Simulation summary

Au5Sn6 (space group C2/m) by r2SCAN -> Drude plasma frequency 4.70 eV, root-mean-square Fermi velocity 7.06 ×10⁵ m/s, ρ·λ 17.2 ×10⁻¹⁶ Ω m², plasma frequency along the direction where it is lowest 4.35 eV, maximum plasma energy ħω_p 5.33 eV, product of bulk resistivity and mean free path (ρ0λ) along the optimal axis 14.1 ×10⁻¹⁶ Ω m²
Nb5In2Ga (space group I4/mcm) by r2SCAN -> G-modulus 79.0 GPa, elastic modulus 203 GPa, Poisson's ratio 0.29, mass density 8.62 g cm⁻³, bulk modulus under hydrostatic loading 157 GPa, elastic anisotropy (universal index) 0.16
B1 LuN by r2SCAN -> Lu 5d orbital occupancy per atom 1.5, band center ε_5d − E_VBM of occupied Lu states -2.70 eV, Lu 4f orbital occupancy per atom 14, band center ε_4f − E_VBM of occupied Lu states -3.29 eV, N 2p orbital occupancy per atom 4.2, band center ε_2p − E_VBM of occupied N states -2.56 eV
CaMnIrP2 (space group I-4m2) by r2SCAN -> magnitude of CQ(Mn) 12.2 MHz, highest zero-field quadrupole resonance frequency of the Mn nuclei 3.64 MHz, P-site Vzz -6.05 ×10²¹ V/m², phosphorus electric field gradient (EFG) asymmetry parameter 0.96